Computed values

When CH3COOH* on bare NiO(100) (coverage 0.73 per nm², reacted: split into C2H3O2 (on Ni) and H (on O), 1 O-H bond opened) is calculated with rev-vdW-DF2//r2SCAN+rVV10 (remark: not checked against measurements; no Hubbard U; other products may be lower), the reactive adsorption energy from the gas (negative if exothermic) is -1.14 eV.
When PCl₃ on clean monoclinic HfO₂(1̄11) (coverage 0.76 per nm², reacted: split into PCl2 (on Hf and O) and Cl (on Hf), 1 P-Cl bond opened) is calculated with rev-vdW-DF2//r2SCAN+rVV10 (remark: not checked against measurements; other products may be lower), the reactive adsorption energy from the gas (negative if exothermic) is -2.65 eV.